Calculated properties

According to r2SCAN, arsenic dissolved at low concentration in FeSi [C2/m, #12] has an enthalpy of solution of As of 0.35 eV, an enthalpy of dissolution per As atom at saturation of 0.46 eV, a volume change per As solute atom of 3.2 Å^3 and a heat of solution at saturation minus that from the element of 0.11 eV.